## O4 Ti1 V1 [No. 29]
MACE-MPA-0 (machine-learned potential) results
Voigt–Reuss–Hill shear modulus: 67.00 GPa
VRH-averaged elastic modulus E: 176.9 GPa
Poisson's ratio from the Hill-averaged bulk and shear moduli: 0.320

## Cu1 S2 Sc1 [No. 156]
GGA-PBEsol results
Voigt–Reuss–Hill shear modulus: 40.91 GPa
VRH-averaged elastic modulus E: 107.6 GPa
C11: 163.2 GPa
C12: 65.31 GPa
C13: 61.53 GPa
C33: 167.2 GPa

## Ag1 Rh2 Si1 [No. 123]
MACE-MPA-0 (machine-learned potential) results
Voigt–Reuss–Hill shear modulus: 57.58 GPa
VRH-averaged elastic modulus E: 153.0 GPa
C11: 276.9 GPa
C12: 107.9 GPa
C13: 109.3 GPa
C33: 171.8 GPa

## Au1 Cu3 Pd1 Pt1 [No. 139]
PET-OMat-S (machine-learned potential) results
Voigt–Reuss–Hill shear modulus: 44.52 GPa
VRH-averaged elastic modulus E: 122.3 GPa
highest Gamma-point phonon wavenumber of the calculated cell: 217.8 cm-1
alloy formation enthalpy from the P4/mmm parent compounds Pt2PdCu3 and Au2PdCu3: -9.397 meV/atom
Poisson's ratio from the Hill-averaged bulk and shear moduli: 0.373
vL (polycrystal): 4.032 km/s

## Cu2 Ni1 Sn4 [No. 166]
PET-OMat-S (machine-learned potential) results
Voigt–Reuss–Hill shear modulus: 26.61 GPa
VRH-averaged elastic modulus E: 71.75 GPa
C11: 110.2 GPa
C12: 67.58 GPa
C13: 57.34 GPa
C33: 123.3 GPa

## Cl3 Fr4 I3 K2 [No. 164]
GGA-PBEsol results
Voigt–Reuss–Hill shear modulus: 5.48 GPa
VRH-averaged elastic modulus E: 14.33 GPa
C11: 18.10 GPa
C12: 7.69 GPa
C13: 10.64 GPa
C33: 18.07 GPa

## Ag3 Sc3 Se2 Te4 [No. 12]
PET-MAD-S 1.6+D3(BJ) (machine-learned potential) results
Voigt–Reuss–Hill shear modulus: 18.81 GPa
VRH-averaged elastic modulus E: 51.09 GPa
highest Gamma-point phonon wavenumber of the calculated cell: 251.7 cm-1
alloy formation enthalpy from the P-3m1 parent compounds ScAgTe2 and ScAgSe2: 3.149 meV/atom
Poisson's ratio from the Hill-averaged bulk and shear moduli: 0.358
vL (polycrystal): 3.644 km/s

## Al1 As1 In3 P2 Sb1 [No. 8]
MACE-MPA-0 (machine-learned potential) results
Voigt–Reuss–Hill shear modulus: 25.42 GPa
VRH-averaged elastic modulus E: 66.86 GPa
highest Gamma-point phonon wavenumber of the calculated cell: 368.8 cm-1
alloy formation enthalpy from the Cmm2 parent compounds In3AlP2As2 and In3AlP2Sb2: 9.165 meV/atom
Poisson's ratio from the Hill-averaged bulk and shear moduli: 0.315
empirically predicted hardness HV: 3.838 GPa